Compound; Symmetry; System; Theory; Remark; Result
single Ag adatom on a pseudomorphic monolayer Ag film on Mo(110); -; -; transition-state theory on RPBE with r²SCAN+rVV10's prefactor; "not checked against measurements; the clean slab's structure differs between functionals; the added element's arrangement is assumed"; "rate per path of hopping in the easiest direction (25 °C) 4.1e+09 s⁻¹; rate per path of hopping in the easiest direction (100 °C) 1.3e+10 s⁻¹; rate per path of hopping in the easiest direction (250 °C) 5.2e+10 s⁻¹"
gaseous CHBr2; -; name: dibromomethyl radical; ωB97M-V without VV10//ωB97X-D3(BJ); -; dipole moment 0.70 D
amorphous InGaZnO4; -; "O atom (bonded to 2 In and 2 Zn; 3.84 Å from the defect) at an O vacancy (charge +2; the missing O was bonded to 1 In, 1 Ga and 2 Zn; nearest metals Zn at 2.2 Å, Zn at 2.4 Å, In at 2.4 Å, Ga at 3.0 Å and In at 3.6 Å)"; HSE06 on r²SCAN geometries; "such values missed their lab check; a learned potential made the glass; includes a lasting rearrangement of the glass"; quadrupole coupling C_Q of ¹⁷O 2.24 MHz
XeF2 adsorbed on Si(100)-(2×1), with one Cl on each dimer atom; -; coverage 0.85 per nm², intact; rev-vdW-DF2//r²SCAN+rVV10; "not checked against measurements; at best metastable, as a reacted form is lower in r2SCAN+rVV10"; adsorption energy (negative if bound) -0.19 eV
O interstitial in amorphous In-Ga-O (In:Ga = 1:5); -; at a site where it rests at charge 0 as a peroxide ion, with O bonded to Ga at 1.88 Å, In at 2.13 Å, and O bonded to Ga at 1.86 Å, Fermi level at the conduction band minimum, against ½O2; DFT (r2SCAN); "a learned potential made the glass; not checked against measurements, and a related check on crystals missed; one site in one model; includes a lasting rearrangement of the glass"; formation energy (charge -2) -1.47 eV
bare TiN(100); -; "reaction [C2H3O2]* + Mo(C6H6)2 → [C2H3O2]Mo(C6H6)* + C6H6 at a full inhibitor layer of acetic acid (bound by AcOH → C2H3O2* + ½ H2; 5.6 per nm²), less one molecule per cell,, 1.78 nm² cell, gas at 10 Pa"; transition-state theory on optB88-vdW//r²SCAN+rVV10; "not checked against measurements; a structure isn't fully relaxed; from a constrained structure, not a true saddle; with estimated vibrations"; log10 of the reaction probability per collision (250 °C) -26.2
Ti-substituted Pca2₁ ZrO₂, 3.12% of cation sites; -; σ = 0, Zr₃₁TiO₆₄ SQS (one configuration), homogeneous P reversal through Pbcm, O anions traversing the metal planes; DFT (r2SCAN); not checked against measurements; "switching barrier 136.3 meV per formula unit; energy of the reversed state relative to the start, with the dopants left in place 0.1 meV per formula unit; spontaneous polarization (half the charge switched along c) 69.3 μC/cm²"
amorphous In-Ga-Zn oxide (In:Ga:Zn = 1:4:1); -; "O atom (of a hydroxyl; neighbours Ga at 1.87 Å (which has 4 O), Ga at 2.11 Å (6 O), Ga at 2.22 Å (5 O); H at 1.008 Å; 1.01 Å from the defect) at an O vacancy holding two H (charge +2; as one H on metal and a hydroxyl; the missing O was bonded to 1 In and 2 Ga; nearest metals Ga at 1.6 Å, Ga at 2.0 Å, In at 2.6 Å, Ga at 3.2 Å and Ga at 3.3 Å)"; DFT (r2SCAN); "not checked against measurements; a learned potential made the glass; without the cell's charged background, about 0.2 eV higher per unit of positive charge; with the core hole its sign may differ"; "initial-state O 1s binding-energy shift (relative to its element's mean in the defect-free film) 0.78 eV; initial-state O 1s binding-energy shift (relative to the same atom without the defect) 1.31 eV"
RuTi; #221; vacancy-assisted W migration, substitutional on the Ru site, paired with V_Ru; RPBE on r²SCAN geometries; not checked against measurements; solute-vacancy binding energy (positive if they attract) -0.06 eV
Ge DB backed by three Ge atoms near the Ge(001)/GeO₂ interface; -; 1.5 Å into the Ge from interface 2, total charge 0, reaction: Ge-H → bare Ge + H in a nearby bond; hybrid DFT (HSE06); "one path at one site in one model; not checked against measurements"; "forward barrier 2.03 eV; reverse barrier 0.64 eV; reaction energy (final less initial state) 1.39 eV"
hexagonal GaN; -; Oᵢ, q = -2; DFT (r2SCAN); -; "Bader charge of Ga (mean over 3 atoms 1.9 Å from the defect's centre) 1.70 e; Bader charge of N (mean over 3 atoms 2.4 Å from the defect's centre) -1.59 e; Bader charge of Ga (mean over 3 atoms 2.5 Å from the defect's centre) 1.63 e; Bader charge of N (mean over 3 atoms 2.5 Å from the defect's centre) -1.62 e; Bader charge of Ga (mean over 3 atoms 3.8 Å from the defect's centre) 1.61 e"
bare Ru(0001); -; "(1,3-cyclohexadiene)(p-cymene)ruthenium adsorbed on a full inhibitor layer of acetylacetone (enol) (bound by Hacac → C5H7O2* + ½ H2; 2.5 per nm²), 1.57 nm² cell"; r²SCAN+rVV10; not checked against measurements; molecular adsorption energy (negative if bound) -1.05 eV
perovskite BaZrO3; -; (001) film at +1% biaxial strain, space group Fmmm, pseudocubic axes a ≤ b, single domain at 0 K and fixed strain; DFT-PBEsol; "not checked against measurements; its symmetry isn't settled"; "mean static permittivity 66.5; static permittivity normal to the film 50.3; static permittivity along a 66.3; static permittivity along b 82.8; static permittivity along c 50.3"
the reaction Ir(CH2CHCH)* → Ir* + CH2CHCH* on Ir(211); -; -; r²SCAN+rVV10//rev-vdW-DF2; the same calculation in rev-vdW-DF2 missed its lab check; activation barrier from the adsorbed reactant 0.81 eV
Al in place of Hf paired with a vacancy of O at the head-to-tail 90° domain wall on (011) in polar orthorhombic (Pca21) Hf0.5Zr0.5O2; -; a twin that exchanges b and c, by the operation (a,c,b), cations ordered in planes that alternate along a, charge +1, defect at (0, 0, 0) and (0.25, -0.25, -0.25) of the non-polar parent's cell, 3-fold O site, one defect per 75 Å² of wall, wall moving with oxygen staying in its cation tetrahedron; HSE06 on r²SCAN+rVV10 geometries; "not checked against measurements; the periodic cell distorts the wall's potential step; the wall slides freely from some places; only estimated from the clean wall's barrier; uncorrected for its images' field, which can attract the wall"; "highest overall climb for the wall to pass the defect (easier direction) 0.846 eV; highest overall climb for the wall to pass the defect (harder direction) 0.846 eV"
NH₂/NH-terminated β-Si₃N₄(0001) with 6.0 NH₂ nm⁻² and 6.0 NH nm⁻²; -; "Si atom (in SiH3; bonded to 3 H, and to N of the surface) of the adsorbed product of the step N-H* + Si2H6 → N-SiH3* + SiH4, surface coverage 0.67 nm⁻²"; HSE06 ΔSCF on r²SCAN+rVV10 geometries; "its lab check passed, but had no case like this; the product may have lower forms"; "core-level Si 2p3/2 binding energy (from the vacuum level of the adsorbate-free surface, calibrated to one measured line) 105.21 eV; core-level Si 2p3/2 binding-energy shift (relative to the substrate's own line) 0.54 eV"
In-Ga-O in the amorphous phase (In:Ga at. ratio 2:1); -; "In atom (bonded to 5 O; to 6 O without the defect; 2.17 Å from the defect) at an O vacancy (charge 0; the missing O was bonded to 4 In; nearest metals In at 1.9 Å, In at 2.1 Å, In at 2.2 Å, In at 2.6 Å and In at 3.6 Å)"; DFT (r2SCAN); "such values missed their lab check, which had only other elements; a learned potential made the glass; it may ionize in a larger cell"; "quadrupole coupling C_Q of ¹¹⁵In 264 MHz; field-gradient asymmetry η 0.78"
the gas-phase dissociative electron attachment e⁻ + Zr(NMe2)2(OH) → Zr(NMe2)(OH)⁻ + NMe2; -; -; B2GP-PLYP-D3(BJ)//ωB97X-D3(BJ); "not checked against measurements; spin-contaminated"; thermochemical threshold energy at 0 K 3.61 eV
gaseous Al(NMe2)3; -; name: tris(dimethylamido)aluminium; ωB97M-V//ωB97X-D3(BJ); -; change in the cation's energy on relaxing from the neutral's geometry -0.36 eV
aqueous cleavage of the Sn-O bond of Sn(OH)3-OGa(OH)2(H2O) (a cluster model of an oxide of In, Ga, Zn or Sn, such as IGZO or ITO) by H3PO4; -; 3 additional explicit H₂O, etchant at 1 mol L⁻¹, path starting with binding of the new group at the metal center; r²SCAN-D4/SMD//B3LYP-D4; "this method missed its lab check; includes the metal's uptake of water; the metal may hold too few waters; forms with a further bridge, which can be much lower, were left out"; "Gibbs energy of the third intermediate relative to the separated reactants (with the bond whole and a new group other than water on the metal, 25 °C) -98.5 kJ/mol; Gibbs energy of the product complex relative to the separated reactants (25 °C) -56.2 kJ/mol"
gas-phase ion-pair formation e⁻ + ZnCl(OiPr) → ZnCl⁻ + OiPr⁺ (rearranged) + e⁻; -; -; PBE0-D3(BJ)//ωB97X-D3(BJ); not checked against measurements; thermochemical threshold energy at 0 K 7.00 eV
the reaction TiCl3* → TiCl2* + Cl* on Si-terminated C54-TiSi2(111) precovered with 13.2 Si per nm²; -; 1.36 nm² cell; r²SCAN+rVV10//rev-vdW-DF2; "the same calculation in rev-vdW-DF2 missed its lab check on clean surfaces' barriers; the surface itself rearranges; an adsorbed state may be short-lived; the search may have missed a lower arrangement of the layer"; reverse activation barrier from the separately adsorbed products 1.34 eV
B-Nb₂O₅; #15; S_{O}, 8f site, 2-fold Nb coordination, ⟨d⟩ = 1.94 Å; hybrid DFT (HSE06); -; "distance from the S atom to its nearest neighbour, O (charge +6) 1.48 Å; displacement of the S atom from the lattice site (charge +6) 1.58 Å; distance from the S atom to its nearest neighbour, O (charge +4) 1.55 Å; displacement of the S atom from the lattice site (charge +4) 1.52 Å; distance from the S atom to its nearest neighbour, Nb (charge 0) 2.18 Å; displacement of the S atom from the lattice site (charge 0) 0.47 Å"
Langmuir–Hinshelwood reaction IrF₆* + SiCl₃* → IrF₅* + SiCl₃F* on the Si termination of IrSi(011) (axis convention b < a < c); -; -; RPBE//rev-vdW-DF2; "only an estimate, as no saddle converged; further bonds break past the saddle"; activation barrier from the separately adsorbed reactants 0.59 eV